{"formula": "In-Ga-Zn oxide (amorphous, 2:1:3 metal atomic ratio)", "case": "O atom (bonded to 2 In and 2 Zn; 3.72 Å from the defect) at interstitial H (charge -1; as a hydroxyl; nearest metals Ga at 2.3 Å, In at 2.7 Å, Zn at 2.7 Å, In at 2.9 Å and In at 3.0 Å)", "xc": "HSE06 on r2SCAN geometries", "remark": "such values missed their lab check; a learned potential made the glass; the structure isn't a minimum in HSE06; it may ionize in a larger cell; metals trap two of the electrons, and in HSE06 such forms are almost never as stable as charge +1; the sign means little, as η is near 1", "¹⁷O NMR quadrupolar coupling parameter C_Q [MHz]": 1.66}
{"formula": "elementary step SiH₂Cl₂* → SiHCl₂* + H* on the F-precovered (10.1 per nm²) Si-terminated RhSi(011) surface of MnP type, axes b < a < c", "case": "surface cell area 1.58 nm²", "xc": "r2SCAN+rVV10//rev-vdW-DF2", "remark": "the same calculation in rev-vdW-DF2 missed its lab check on clean surfaces' barriers; the layer has a lower arrangement that the search missed; the surface itself rearranges; counts from the reactant's rearranged layer; may include a further rebuilding of the surface; any barrier to entering the layer is left out", "E_a,app (from the gas-phase reactant) [eV]": -0.49}
{"formula": "Si₂N₂O", "sg": "Cmc2₁", "case": "vanadium-on-Si substitution, charge -2, spin 3/2, about C1 symmetry, nucleus: V with 1 O at 1.92 Å and 3 N at 2.04 to 2.05 Å, part of the defect and with the most spin", "xc": "PBEsol on HSE06 geometries", "remark": "not checked against measurements", "⁵¹V nuclear quadrupole coupling constant (NQCC) [MHz]": 7.17}
{"formula": "alpha-Ga₂O₃", "sg": "R-3c", "case": "Ce(Ga) center, μ_i = μ_i(pure element) for every species", "xc": "HSE06", "remark": "a hybrid suits this metal reservoir poorly; not checked against measurements", "formation energy with the Fermi level at midgap [eV]": -3.61, "energetically most favorable charge state, Fermi level halfway between VBM and CBM [e]": 1, "formation energy at the VBM for charge state +2 [eV]": -6.12, "formation energy at the VBM for charge state +1 [eV]": -5.92, "formation energy at the VBM for charge state 0 [eV]": -2.48}
{"formula": "B_Si with additional H near the SiO₂/Si(001) interface of model 3", "case": "d_int = 3.5 Å (in Si, from interface #1)", "xc": "HISS", "remark": "one site in one model; not checked against measurements", "ΔE_rxn for passivation (ref. molecular H₂, E_F at Si midgap, neg. = exothermic) [eV]": -0.07}
{"formula": "bixbyite In2O3", "sg": "Ia-3", "case": "Sn on In's site next to a vacancy of In, on the In site with 6 O neighbours at a mean 2.18 Å and the In site with 6 O neighbours at a mean 2.19 Å, net spin 2 μB at charge +2 and 1 μB at charge +1", "xc": "HSE06", "remark": "such energies were too low in their lab check", "vertical emission energy for radiative electron capture at charge state +2 [eV]": 0.93}
{"formula": "gaseous Ru(PH3)", "case": "name: (phosphine)ruthenium", "xc": "binary-encounter-Bethe (BEB) theory on G0W0 levels//ωB97X-D3(BJ)", "remark": "not checked against measurements; G0W0's first level is far from the vertical ionization energy; a species has a lower, rearranged form", "Maxwellian-averaged ionization rate coefficient at an electron temperature of 2 eV [m³/s]": 2.3e-15, "Maxwellian-averaged ionization rate coefficient at an electron temperature of 3 eV [m³/s]": 1e-14, "Maxwellian-averaged ionization rate coefficient at an electron temperature of 5 eV [m³/s]": 4e-14, "Maxwellian-averaged ionization rate coefficient at an electron temperature of 10 eV [m³/s]": 1.4e-13}
{"formula": "an extra Ge atom in amorphous Ta2O5", "case": "Fermi level at mid-gap", "xc": "r2SCAN", "remark": "not checked against measurements; a learned potential made the glass", "equilibrium charge state [e]": 4}
{"formula": "H-terminated diamond(111) with a single H on every uppermost C atom", "case": "etch step (*C)3CH + CF3(g) → (*C)3C• + CHF3(g) (CF3• taking H), 0.88 nm² surface cell", "xc": "HSE06-D3(BJ)//r2SCAN+rVV10", "remark": "this method missed its lab check on barriers; semilocal DFT tends to lower or remove radicals' barriers", "activation energy from the adsorbed state [eV]": 0.28, "ΔE‡ measured from the separated reactants [eV]": 0.13, "energy barrier for the back reaction from the adsorbed product complex [eV]": 0.64, "maximum energy increase from any state to any later state along the reaction path, counting desorption [eV]": 0.28}
{"formula": "Si(100)-(2×1), with one H on each dimer atom", "case": "band of the skeletal bend at CH bonded to two C and Si (mixed with the skeletal bend at CH bonded to two C; the higher in wavenumber of 2 such; one mode per cell) at the reacting site after the step Si-H* + CoCp2 → Si-C5H5* + CoH(C5H5), 1.2 nm² cell", "xc": "PBEsol", "remark": "not checked against measurements; the product may have lower forms; rough, from few k-points", "in-plane infrared intensity I_x + I_y per cell [km/mol]": 0.2}
{"formula": "Zr", "sg": "P63/mmc", "case": "Ga migration by the vacancy mechanism, on Zr's site, paired with a vacancy of Zr", "xc": "r2SCAN", "magnetic moment of Ga at the transition state [Bohr magnetons]": 0, "transition-state relaxation volume [Å3]": -15.4, "closest Ga-Zr contact in the saddle-point configuration [Å]": 2.80}
{"formula": "water attack on cluster-modeled GaAs (Ga(OH)₂(H₂O)-AsH₂) with Ga-As bond rupture in aqueous solution", "case": "hydrolysis in pure water, 3 additional explicit water molecules", "xc": "PBE0-D3(BJ)/SMD//B3LYP-D4", "remark": "this method missed its lab check; in ωB97M-V/SMD it lies below a neighboring minimum, so is no barrier from that side; includes the metal's uptake of water; the metal may hold too few waters", "G(TS2) − G(separated reactants) for the Ga–As bond-breaking step at 25 °C [kJ mol⁻¹]": 27.4}